Calculated properties

compound  symmetry  system  method  remark  result
Tl3Cs2Br5  C2/m, No. 12  Se(Br) (next to 2 Tl), 1 in 15  HSE06  -  a-axis length 17.27 Å; unit-cell parameter b 4.912 Å; lattice constant c 12.41 Å; average of the 2 shortest interatomic distances from the doping site 2.868 Å; per-atom volume change ΔV/V0 -0.905 %
CuFeSb  R3m  Co substituting for Cu (8-fold site), 1 in 8  PBEsol  doubtful  total spin magnetic moment of the cell 16.26 μB